Calculated properties

DFT-r2SCAN predicts that a Zn atom (bonded to 4 O; to 5 O without the defect; 2.54 Å from the defect) at interstitial H (charge -1; as a hydroxyl; nearest metals Ga at 2.3 Å, Zn at 2.5 Å, Zn at 2.6 Å, In at 3.0 Å and Zn at 3.1 Å) in melt-quenched amorphous InGaZnO4 (quench rate 3 K/ps) (remark: such values missed their lab check; a learned potential made the glass; it may ionize in a larger cell; metals trap two of the electrons, and in HSE06 such forms are almost never as stable as charge +1) has a quadrupole coupling C_Q of ⁶⁷Zn of -35.3 MHz and a field-gradient asymmetry η of 0.28.